According to DFT-r2SCAN, orthorhombic Hf-Mo-Al compound HfMoAl [Pnma] has an average interband ε₂ between 800 and 2500 nm of 34.
According to DFT-r2SCAN, hexagonal Y-Zn-Ga compound YZnGa [P-6m2] has an intraband plasma frequency of 5.27 eV, an RMS Fermi velocity of 6.19 ×10⁵ m/s, an interconnect figure of merit ρλ of 11.8 ×10⁻¹⁶ Ω m², a smallest principal plasma frequency of 4.86 eV, a Drude plasma energy (maximum over directions) of 6.01 eV and a product of resistivity and electron mean free path along the most favourable axis of 8.11 ×10⁻¹⁶ Ω m².
At the DFT-r2SCAN level, tetragonal Zr-Rh-Au compound ZrRhAu [I4mm] shows a zirconium 4d density of states at the Fermi energy per eV per zirconium atom of 0.71, a rhodium 4d density of states at the Fermi energy per eV per rhodium atom of 0.77 and a gold 5d density of states at the Fermi energy per eV per gold atom of 0.044.
According to r²SCAN+rVV10, ZnIn2Po4 [I-4] has a formation energy of -0.29 eV/atom.
According to DFT-r2SCAN, monoclinic Zr3Fe2Ge4 (zirconium iron germanide) [C2/m] has a nearest-neighbour bond length d(Fe–Ge) of 2.33 Å, a nearest-neighbour bond length d(Zr–Fe) of 2.80 Å and a nearest-neighbour bond length d(Zr–Ge) of 2.81 Å.
According to DFT-r2SCAN, hexagonal SrNiCuSi (strontium nickel copper silicide) [P-6m2] has a bulk resistivity times mean free path along the axis where the product is largest of 82.3 ×10⁻¹⁶ Ω m².
At the DFT-r2SCAN level, orthorhombic La-Fe-Al compound LaFe2Al [Pmma] shows a net magnetization of 0.00 Bohr magnetons per atom.
According to DFT-r2SCAN, orthorhombic Sc3IrB7 (scandium iridium boride) [Cmcm] has a density of electronic states at ε_F of 0.22 per eV per atom.
According to r²SCAN+rVV10, orthorhombic La3PtSb (lanthanum platinum antimonide) [Pnma] has an average Bader volume of La of 26.3 Å^3, an average Bader volume of Pt of 36.5 Å^3 and an average Bader volume of Sb of 41.6 Å^3.
At the DFT-r2SCAN level, orthorhombic Sr2ZnPdO5 (strontium zinc palladium oxide) [Cmc21] shows a m*_h,a of 1.8 mₑ, a hole effective mass along [001] of 2.8 mₑ and a b-axis hole effective mass of 3.0 mₑ.
According to DFT-r2SCAN, rhombohedral P3Te2O12 [R-3] has an electron effective mass in the ab plane of 12 mₑ and an effective electron mass in the c direction of 4.9 mₑ.
At the DFT-r2SCAN level, tetragonal Sr-Mg-Rh compound SrMgRh [I4/mmm] shows a V_zz at the Sr nucleus of 0.61 ×10²¹ V/m², an asymmetry parameter of the electric field gradient at Sr of 0.00, a Sr quadrupolar coupling magnitude of 4.47 MHz, a maximum strontium nuclear quadrupole resonance (NQR) frequency of 0.745 MHz, a V_zz at the Mg nucleus of 2.34 ×10²¹ V/m² and an asymmetry parameter of the electric field gradient at Mg of 0.79.